- interstitial Si near the interface of Si4O5N2 on Si(001), 4.4 Å into the amorphous Si4O5N2 from interface 1, bonded to 1 N + 1 O at charge +2, bonded to 1 H + 1 N + 1 O + 1 Si at charge 0: HISS (remark: one site in one model; one charge is only metastable; the defect moves or rebonds away from this site; the same calculation in HSE06 missed its lab check) trap energy ET − EV for the +2/0 transition, referenced to the Si valence band -1.04 eV, trap energy ET − EV for the +1/0 transition, referenced to the Si valence band -1.50 eV
- near-interfacial V_Si center in a HfSiO4-on-Si(001) stack, 4-fold Si-coordinated site in Si, 1.8 Å away from interface 1, where the upper Si(001) face meets HfSiO4: HISS (remark: one site in one model; the defect moves or rebonds away from this site; includes a wider rearrangement of the stack; the same calculation in HSE06 missed its lab check) trap energy ET − EV for the +1/0 transition, referenced to the Si valence band 0.96 eV
- N on Si's site near the interface of SiO2 on Si(001) (model 2), 8.3 Å from interface 1 on the Si side: r²SCAN (remark: one site in one model; the same calculation in HSE06 missed its lab check) trap energy ET − EV for the +1/0 transition, referenced to the Si valence band 0.08 eV, trap energy ET − EV for the 0/-1 transition, referenced to the Si valence band 0.67 eV
- interstitial O near the interface of HfO2 on Si(001), 0.6 Å into the Si from interface 2, the lower (001) face of Si against HfO2, bonded to 2 Si at charge +2, bonded to 2 Si at charge 0: HISS (remark: one site in one model; the same calculation in HSE06 missed its lab check) trap energy ET − EV for the +2/0 transition, referenced to the Si valence band 0.56 eV
- O vacancy near the interfaces of Hf0.5Zr0.5O2 over SiO2 on Si(001), 4.6 Å into the amorphous Hf0.5Zr0.5O2 from interface 2, the first interface of SiO2 with Hf0.5Zr0.5O2, at a site bonded to 2 Hf + 1 Zr: r²SCAN (remark: one site in one model; one charge is only metastable; the glass itself may hold the carrier; a nearby site is lower; a lower state of another sort isn't counted; not converged with the cell's size; a lower structure may be missing; the same calculation in HSE06 missed its lab check) trap energy ET − EV for the +2/0 transition, referenced to the Si valence band 0.97 eV
- N dangling bond bonded to two Si, close to the interface of Si3N4 on (001) Si, 0.6 Å from interface 1 on the Si side: HISS (remark: one site in one model; the same calculation in HSE06 failed its lab check) trap energy ET − EV for the 0/-1 transition, referenced to the Si valence band 0.38 eV